First-principles data

Task: estimate the r2SCAN+rVV10 result for La4YAs5 [I4/m].
Answer: interband contribution to ε$_{2}$ at 0.5 eV 7.2, interband contribution to ε$_{2}$ at 0.75 eV 10, interband contribution to ε$_{2}$ at 1 eV 9.5, interband contribution to ε$_{2}$ at 1.25 eV 8.8, interband contribution to ε$_{2}$ at 1.5 eV 8.7 and interband contribution to ε$_{2}$ at 2 eV 8.6

Q: What does r2SCAN meta-GGA give for CaAuGa$_{3}$ intermetallic [Cmcm]?
A: The NN Au–Ga separation is 2.51 angstrom, the distance between nearest gallium atoms is 2.61 angstrom and the NN Ca–Au separation is 3.21 angstrom.

Task: estimate the r2SCAN meta-GGA result for Y2RhPtSi4 [Amm2].
Answer: L* 76, CIELAB red-green coordinate a* -2, CIE 1976 b* coordinate 6 and chroma C* 6

Task: estimate the r2SCAN shifted to the HSE06 gap result for CsNaLaF5 [C2/c].
Answer: index of refraction at 589 nm for light polarized 11° from the c-axis 1.40, refractive index at 589 nm for light polarized along b 1.42 and index of refraction at 589 nm along a principal axis tilted 34° from a 1.42

Q: What does r2SCAN meta-GGA give for CuSbF$_{6}$ [R$\bar{3}$]?
A: The atomic volume is 14.9 Å^3/atom.

Q: What does r2SCAN meta-GGA give for Sr$_{2}$NiAu intermetallic [Amm2]?
A: The atomic volume is 27.7 Å^3/atom.

Task: estimate the r2SCAN+U result for Na$_{2}$CoGeO$_{4}$ [Pc].
Answer: N$_{V}$ (300 K) 6.8e+20 per cm³, ΔE to next VB (same spin) 0.00 eV and E$_{VBM}$ − E$_{VBM}$(opposite spin) 0.61 eV

Q: What does r2SCAN meta-GGA give for PdCd intermetallic [P4/mmm]?
A: The C$_{11}$ is 186 GPa, the C$_{12}$ is 83.3 GPa, the C$_{13}$ is 115 GPa, the C$_{33}$ is 160 GPa, the C$_{44}$ is 69.3 GPa and the C$_{66}$ is 41.7 GPa.